First-principles data

Calculations on Lu$_{4}$Nb$_{5}$Mo$_{3}$Ga$_{6}$C$_{6}$ (Cm) with GGA-PBEsol yield a cell volume per atom of 14.9 Å³/atom.
Calculations on SrCl$_{2}$(111)/cubic CdS(111)A with r2SCAN+rVV10 yield a separation work of 0.442 J/m^2, a minimum atom–atom distance between film and substrate of 2.56 Å and an interface dipole potential of -0.0130 eV.
With r2SCAN+rVV10 with HSE06 band edges, we obtain for the NaBr(100)/CuCrO$_{2}$(1-102) interface a barrier height for holes going from NaBr to CuCrO$_{2}$ of -1.62 eV and a barrier height for electrons going from CuCrO$_{2}$ to NaBr of 0.461 eV.
With r2SCAN+rVV10, we obtain for V(100)/TiC(100) a separation work of 4.90 J/m^2, a minimum atom–atom distance between film and substrate of 1.98 Å and a work function difference (V minus TiC) of -0.748 eV.